DFT results

MgCd₂SSe₂ (space group Imm2), Bi at the Se position (Bi_Se), on 1 of 10 sublattice sites / HSE06 / lattice constant a 4.184 Å / lattice constant b 12.88 Å / lattice constant c 6.082 Å / mean distance from the doped site to its 4 nearest neighbours 2.844 Å / change in volume per atom 1.942 %
SnPt3S4Se4 (space group P3m1), neutral S-on-Pt antisite (site 2 of 3), 48-atom cell, from the pure elements / r2SCAN+rVV10 / formation energy 2.15 eV
LaZnSbS (space group R3̄m), Ca at the La position (Ca_La), on 1 of 8 sublattice sites / HSE06 (remark: doubtful: it includes the strain energy of another functional's geometry) / substitution energy 1.61 eV
FeCo₂NiSe₆ (space group R3), Mg at the Co position (Mg_Co) (site 2 of 2), on 1 of 6 sublattice sites / r2SCAN (remark: doubtful) / density of states within about 0.4 eV of the Fermi level 0.511 states/eV per atom / spin polarisation near the Fermi level 0.98 % / net spin moment of the cell 10.08 μB / largest spin moment on one atom 3.238 μB
HfAu₅ (space group Cmmm), (100) face, 13.0 Å slab / r2SCAN / mean distance to the nearest neighbour 2.830 Å / distance between the film's outermost nuclei 11.04 Å / shortest distance between two atoms 2.803 Å
Cu2SiSe3 (space group Cmc21), (100) surface, 11.5 Å film / PBEsol / surface energy 0.22 J/m2
Mn₂CoGe (space group P4/mmm), neutral missing Co atom (V_Co), supercell size: 32 atoms / PBEsol+DMFT / largest lasting moment of a d shell in the paramagnet 2.578 μB / largest instantaneous moment of a d shell 3.004 μB
Pd₃Ni₃GeSi₅ (space group P4mm), neutral O interstitial (Oᵢ), 48-atom supercell, elemental reference states / PBEsol / formation energy 0.64 eV
TaMo₃Se₇Cl (space group Amm2), near configuration / r2SCAN+D3(BJ) / density of states within about 0.4 eV of the Fermi level 0.426 states/eV per atom / interaction energy of the pair (negative for attraction) 0.337 eV
YSi₂ (yttrium disilicide), slab cut parallel to the (101̄1) plane, around 8 angstroms thick, outermost silicon swapped out for tin / N12 / work function 3.66 eV
Sr₂HgPBi (space group P2₁/m), neutral missing Sr atom (V_Sr) (3-fold site), 30-atom supercell, elemental reference states / AM05 (remark: doubtful: it includes the strain energy of another functional's geometry) / formation energy 4.42 eV
Rb₂ReCl₆ (space group Fm3̄m), (111) face, 17.2 Å slab / r2SCAN (remark: not the ground state) / largest spin moment on one atom 2.065 μB
Sc₅HfN₆ (space group C2/m), (010) face, 9.5 Å slab / BEEF-vdW / work function 2.80 eV
WNi₃Zn₂ (space group P4/mmm), (110) face, 5.6 Å slab / r2SCAN-L / computed band gap 0.00 eV
Ba₄Cu₄Co₂O₄SeS₃ (space group Amm2) / PET-OMat-S (machine-learned potential) (remark: doubtful: it relaxed to a cell whose proportions differ from the given one's by over 8%) / bulk modulus 74 GPa
B5P2AsSb2 (space group C2) / PBEsol / hole mass (harmonic mean over directions) 0.275 m_e / shear modulus (Hill average) 120.0 GPa / Young's modulus (Hill average) 277.7 GPa / Poisson's ratio (Hill average) 0.157 / Vickers hardness (empirical estimate) 18.11 GPa
BaRh₂In (space group P6₃/mmc), (101̄0) face, 4.0 Å slab / HSE06 (remark: doubtful: it includes the strain energy of another functional's geometry) / surface energy 1.13 J/m2
TaW₂Mo (space group F4̄3m), neutral missing Ta atom (V_Ta), 32-atom supercell, elemental reference states / PBEsol / formation energy 4.55 eV
TiAl (titanium monoaluminide) (space group R3̄m), (0001) face, 9.1 Å slab / v2-sregTM / density of states within about 0.2 eV of the Fermi level 0.450 states/eV per atom
YRh₄Ga₂Al (space group R3̄m) / r2SCAN / lattice constant a 4.334 Å / lattice constant c 22.16 Å / density 9.216 g/cm³ / mean distance to the nearest neighbour 2.561 Å / shortest distance between two atoms 2.465 Å
Y₂PdGa (space group P4/mmm), Si at the Ga position (Si_Ga), on 1 of 8 sublattice sites / HSE06 / substitution energy 0.03 eV
Ca4Au5In (space group P4/mmm), neutral In vacancy, 40-atom cell / r2SCAN / density of states within about 0.4 eV of the Fermi level 0.513 states/eV per atom
HfZrNb₂Se₆Te₂ (space group Pm) / HSE06 (remark: doubtful: it includes the strain energy of another functional's geometry) / energy of mixing from HfNbSe3Te and ZrNbSe3Te in the Pm structure 2.502 meV/atom
Cs₂NaTlF₆ (space group Fm3̄m), O at the F position (O_F), dopant: O, 16.7% / PBEsol / net spin moment of the cell 1 μB / largest spin moment on one atom 0.894 μB